Within PBEsol ΔSCF on r²SCAN geometries, the complex formed by a F-on-O substitution and a H interstitial defect in wurtzite BeO (P63mc) (charge 0, atom: Be with 1 F at 1.56 Å and 3 O at 1.62 Å, 1.6 Å from the defect) (remark: such values missed their lab check, which had only other elements) is found to have a core-level Be 1s binding-energy shift (relative to the perfect crystal) of 0.40 eV.